DFT results

Calculations on Cs2Sb2SeTe3 (P1) with r2SCAN+D4 yield a relative permittivity εr (electronic contribution, averaged over directions) of 5.905 and an orientationally averaged refractive index in the long-wavelength limit of 2.430.
With DFT-PBEsol, we obtain for tetragonal Cs₂GeF₂Cl₄ (I4/mmm) (+1% biaxial strain in the (001) plane) a relative permittivity εr (electronic contribution, averaged over directions) of 2.593, an orientationally averaged refractive index in the long-wavelength limit of 1.610 and a birefringence (ne − no) of -0.064.
Calculations on orthorhombic TlHBr (Immm) with AM05 yield a relative permittivity εr (electronic contribution, averaged over directions) of 3.830 and an orientationally averaged refractive index in the long-wavelength limit of 1.957.
With DFT-PBEsol, we obtain for trigonal BaGaSb (P3m1) (remark: doubtful) a relative permittivity εr (electronic contribution, averaged over directions) of 25.77 and an orientationally averaged refractive index in the long-wavelength limit of 5.077.
With r2SCAN+D3(BJ), we obtain for triclinic YLu₅WO₁₂ (P1) a relative permittivity εr (electronic contribution, averaged over directions) of 4.358 and an orientationally averaged refractive index in the long-wavelength limit of 2.087.
With r2SCAN+D3(BJ)-ATM, we obtain for monoclinic BaSn₂O₃ (C2/c) (+1.5% shear strain between [001] and [010]) a relative permittivity εr (electronic contribution, averaged over directions) of 5.400 and an orientationally averaged refractive index in the long-wavelength limit of 2.324.
With r2SCAN+D4, we obtain for monoclinic Mg₄ZnCdS₆ (C2/m) a relative permittivity εr (electronic contribution, averaged over directions) of 5.741 and an orientationally averaged refractive index in the long-wavelength limit of 2.396.
With HLE16, we obtain for trigonal GaAsSiTe (P3m1) (remark: doubtful) a relative permittivity εr (electronic contribution, averaged over directions) of 8.329 and an orientationally averaged refractive index in the long-wavelength limit of 2.886.
With r2SCAN+D3(BJ)-ATM, we obtain for CsRb3Br3I (Amm2) a relative permittivity εr (electronic contribution, averaged over directions) of 2.480 and an orientationally averaged refractive index in the long-wavelength limit of 1.575.
Calculations on orthorhombic GaAl₅P₃As₃ (Pmm2) with DFT-PBEsol (remark: doubtful) yield a relative permittivity εr (electronic contribution, averaged over directions) of 9.430 and an orientationally averaged refractive index in the long-wavelength limit of 3.071.
Calculations on tetragonal YLuPBiO₈ (I-4m2) with DFT (LDA) (remark: doubtful) yield a relative permittivity εr (electronic contribution, averaged over directions) of 4.379 and an orientationally averaged refractive index in the long-wavelength limit of 2.093.
Calculations on triclinic Ag₂TaPO₆ (P-1) with DFT-PBEsol yield a relative permittivity εr (electronic contribution, averaged over directions) of 4.270 and an orientationally averaged refractive index in the long-wavelength limit of 2.066.
With DFT-r2SCAN, we obtain for orthorhombic K₂Mg₃GeP₄ (C222) a relative permittivity εr (electronic contribution, averaged over directions) of 5.957 and an orientationally averaged refractive index in the long-wavelength limit of 2.441.
With r2SCAN+D3(BJ), we obtain for KAgF2 (P63/mmc) (+3% biaxial strain in the (11-20) plane, other dimensions held) a relative permittivity εr (electronic contribution, averaged over directions) of 2.517 and an orientationally averaged refractive index in the long-wavelength limit of 1.587.
With AK13, we obtain for tetragonal Rb₂MgI₂Cl₂ (I4/mmm) a relative permittivity εr (electronic contribution, averaged over directions) of 2.369, an orientationally averaged refractive index in the long-wavelength limit of 1.539 and a birefringence (ne − no) of -0.082.
Calculations on monoclinic La₂C₂SO (Cm) with DFT-PBEsol yield a relative permittivity εr (electronic contribution, averaged over directions) of 5.496 and an orientationally averaged refractive index in the long-wavelength limit of 2.344.
With DFT (LDA), we obtain for cubic Hf₃SnO₈ (P-43m) a relative permittivity εr (electronic contribution, averaged over directions) of 5.143, an orientationally averaged refractive index in the long-wavelength limit of 2.268 and a birefringence (ne − no) of 0.000.
Calculations on rhombohedral CdGaAsSe (R3m) with DFT-r2SCAN (remark: doubtful) yield a relative permittivity εr (electronic contribution, averaged over directions) of 9.695 and an orientationally averaged refractive index in the long-wavelength limit of 3.114.
Calculations on CsIO3 (R3m) with AM05 yield a relative permittivity εr (electronic contribution, averaged over directions) of 3.355, an orientationally averaged refractive index in the long-wavelength limit of 1.832 and a birefringence (ne − no) of -0.123.
Calculations on BaYSe2F (P4/mmm) (-1% biaxial strain in the (001) plane) with DFT (LDA) yield a relative permittivity εr (electronic contribution, averaged over directions) of 5.880, an orientationally averaged refractive index in the long-wavelength limit of 2.425 and a birefringence (ne − no) of -0.405.
With DFT-PBEsol, we obtain for SrMoO4 (R-3m) (on the lattice of SrUO4) (remark: doubtful) a relative permittivity εr (electronic contribution, averaged over directions) of 13.71 and an orientationally averaged refractive index in the long-wavelength limit of 3.702. Experiment gives unstrained SrMoO4 (I41/a) a refractive index of 1.91 (at 589 nm).
Calculations on orthorhombic Rb₃ClI₂ (Immm) with DFT-PBEsol yield a relative permittivity εr (electronic contribution, averaged over directions) of 2.740 and an orientationally averaged refractive index in the long-wavelength limit of 1.655.
With r2SCAN+D4, we obtain for triclinic Mg₂Cd₂SeS₃ (P1) a relative permittivity εr (electronic contribution, averaged over directions) of 4.979 and an orientationally averaged refractive index in the long-wavelength limit of 2.232.
Calculations on rhombohedral Li₄CaBi₂ (R-3m) with DFT-PBEsol (remark: doubtful) yield a relative permittivity εr (electronic contribution, averaged over directions) of 11.97 and an orientationally averaged refractive index in the long-wavelength limit of 3.459.